Calculated properties

RbPaOBr4 (C2/m) / r2SCAN+rVV10 / layer thickness between outermost nuclei 3.82 Å / layer spacing in the crystal 6.38 Å / shortest contact between layers 3.89 Å
lead monotelluride (Cmcm) / r2SCAN+rVV10 / layer thickness between outermost nuclei 3.27 Å / layer spacing in the crystal 6.35 Å / shortest contact between layers 4.03 Å
CoMoO6Se (P21212) / r2SCAN+U+rVV10 / layer thickness between outermost nuclei 7.59 Å / layer spacing in the crystal 8.71 Å / shortest contact between layers 2.75 Å
C12H8FeN4S2 (C2/c) / r2SCAN+rVV10 / layer thickness between outermost nuclei 4.06 Å / layer spacing in the crystal 5.05 Å / shortest contact between layers 2.63 Å
PtSe6Ta2 (C2/m) / r2SCAN+rVV10 / layer thickness between outermost nuclei 3.48 Å / layer spacing in the crystal 6.05 Å / shortest contact between layers 3.48 Å